Calculated properties

- Hf₃SSe₃Te₂ in P3m1, no. 156, chlorine-on-sulfur substitution (ClS), 1 in 4: HSE06+D3(BJ) substitution energy E_sub 0.56 eV
- hexagonal tungsten carbide, titanium-on-tungsten substitution (TiW), 1 in 18: SevenNet-0 (machine-learned potential) substitution energy E_sub -1.62 eV